Calculated properties

| crystal | symmetry | system | theory | remark | ΔE_sub [eV] |
|---|---|---|---|---|---|
| AsCuGa2Se2 | No. 119 | bismuth-for-selenium substitution, 1 in 10 | MACE-MPA-0 (machine-learned potential) | - | 1.67 |
| CV2 | No. 164 | ruthenium-for-vanadium substitution, 1 in 18 | PET-OMat-S (machine-learned potential) | - | 1.07 |
| Sc3CoIn | P63/mmc | Ni substituting for Co, 1 in 6 | HSE06 hybrid DFT | - | -0.73 |
| Ba2SSe3 | No. 1 | arsenic-for-selenium substitution (site 2 of 3), 1 in 18 | DFT (PBEsol) | - | 1.32 |
| Fe6Mn3Ni2Pd | No. 99 | cobalt-for-nickel substitution (next to 8 Fe and 4 Mn), 1 in 8 | r2SCAN+rVV10 | doubtful: it includes the strain energy of another functional's geometry | 0.26 |
| Au8AgZn5 | I-4 | In substituting for Zn (site 1 of 2), 1 in 10 | DFT (PBEsol) | doubtful | 0.32 |
| MgCd2ZnTe4 | P1 | In substituting for Mg, 1 in 4 | r2SCAN meta-GGA | - | 2.10 |
| BaSr2Ca3 | P4/mmm | Y substituting for Sr, 1 in 8 | r2SCAN+SOC | doubtful: it includes the strain energy of another functional's geometry | 0.52 |
| Mg4IrCu | I422 | Pb substituting for Mg, 1 in 32 | HSE06 hybrid DFT | doubtful: it includes the strain energy of another functional's geometry | 0.56 |
| Cd3HgSe4 | No. 31 | bismuth-for-selenium substitution (site 1 of 3), 1 in 16 | optPBE-vdW | doubtful: it includes the strain energy of another functional's geometry | 2.17 |
| C2Ge5Si9 | No. 6 | aluminum-for-silicon substitution (site 4 of 9), 1 in 18 | PET-OMAD-S (machine-learned potential) | - | 0.85 |
| Ta3Ru | Pm-3n | Zr substituting for Ta, 1 in 24 | optB86b-vdW | doubtful: it includes the strain energy of another functional's geometry | 0.32 |
| AuLaOS | No. 4 | nitrogen-for-oxygen substitution (site 2 of 2), 1 in 8 | AM05 | doubtful: it includes the strain energy of another functional's geometry | 4.94 |
| ZrTiSe4 | P2/m | W substituting for Ti, 1 in 4 | HSE06 hybrid DFT | doubtful: it includes the strain energy of another functional's geometry | 3.90 |
| AlGaPt2Zr2 | No. 187 | germanium-for-gallium substitution, 1 in 6 | r2SCAN+rVV10+SOC | doubtful: it includes the strain energy of another functional's geometry | 0.16 |
| PtIn2 | Fm-3m | Cr substituting for In, 1 in 16 | TM | doubtful: it includes the strain energy of another functional's geometry | 2.80 |
| AlP | No. 136 | sulfur-for-phosphorus substitution, 1 in 32 | GAM | doubtful | 0.56 |
| As3Au5Ba2 | No. 21 | zinc-for-gold substitution (site 4 of 4), 1 in 15 | r2SCAN meta-GGA | doubtful: it includes the strain energy of another functional's geometry | 0.03 |
| Al3GaSb4 | No. 38 | tellurium-for-antimony substitution (next to 4 Al), 1 in 16 | HSE06 hybrid DFT | doubtful: it includes the strain energy of another functional's geometry | 0.68 |
| Hf2N5NbZr2 | No. 5 | tungsten-for-zirconium substitution (site 1 of 2), 1 in 6 | rev-vdW-DF2 | doubtful: it includes the strain energy of another functional's geometry | 3.54 |
| Ag2Bi2O2SSe | No. 99 | phosphorus-for-sulfur substitution, 1 in 4 | MACE-MPA-0+D3(BJ) (machine-learned potential) | - | 1.64 |
| Mo2S7TeW2 | No. 6 | iodine-for-tellurium substitution, 1 in 4 | r2SCAN+D3(BJ) | - | 1.09 |
| B3 OZn | - | palladium-for-zinc substitution, 1 in 16 | AM05 | - | 4.35 |
| Ba2LaTaO6 | R-3 | Pt substituting for Ta, 1 in 4 | DFT (PBEsol) | - | 8.94 |